First-principles data

| compound | system | functional | remark | electric quadrupole coupling constant C_Q of the O-17 nucleus [MHz] |
|---|---|---|---|---|
| amorphous InGaZnO4 (cooled at 3 K/ps) | O atom (bonded to 2 In and 1 Ga at 1.81 to 2.12 Å), defect-free, quenched sample 1 | HSE06 on r2SCAN geometries | such values missed their lab check; a learned potential made the glass | 5.16 |